DFT results

InAl4P3As2 (space group Imm2), -2.4% biaxial strain in the (001) plane
functional: DD-r2SCANH
theoretical direct band gap: 2.621 eV

RbTaSBr4 (space group C2)
functional: vdW-DF3-opt2
theoretical direct band gap: 1.957 eV

Cd3Se2Te (space group C2)
functional: HSE
theoretical direct band gap: 0.693 eV

CdZn3S2Se2 (space group Amm2)
functional: DD-PBE0
theoretical direct band gap: 2.314 eV

tetragonal zircon BiVO4 (space group I4_1/amd), +0.75% biaxial strain in the (001) plane
functional: mBJ
theoretical direct band gap: 3.248 eV

8H-ZnS, at 6 GPa
functional: HSE
theoretical direct band gap: 3.711 eV
experiment: ZnS (8H, P63mc) at ambient pressure: band gap = 3.83 eV

CaHOF (space group R3m), -0.8% biaxial strain in the (0001) plane
functional: WC
theoretical direct band gap: 5.238 eV

Zn4SSe2Te (space group P3m1)
functional: HSE
theoretical direct band gap: 1.378 eV

ZrSiC2 (space group P3m1), at 5 GPa
functional: DSH
theoretical direct band gap: 1.345 eV

Ba4H4At3Cl (space group I4mm)
functional: HSE
theoretical direct band gap: 3.909 eV

CdSnSiO5 (space group C2/c), -0.8% uniaxial strain along [001]
functional: r²SCAN
theoretical direct band gap: 3.172 eV

ordered Ga0.5Al0.5BSb2 (space group Pmm2), +3% biaxial strain in the (001) plane
functional: HSE
theoretical direct band gap: 0.466 eV
strain energy: 17.34 meV/atom
average in-plane normal stress (+ tensile, − compressive): 3.763 GPa

In5AlN6 (space group P3m1)
functional: HSE
theoretical direct band gap: 1.072 eV

Ruddlesden-Popper Ba2SnO4, -0.5% uniaxial strain along [001]
functional: GW (G₀W₀@HSE06)
theoretical direct band gap: 5.502 eV

Na3PS3 (space group R3m)
functional: DD-r2SCANH
theoretical direct band gap: 4.537 eV

zinc-blende GaSb (space group F-43m)
functional: HSE
theoretical direct band gap: 0.818 eV
experiment: band gap = 0.68 eV (zinc-blende, direct)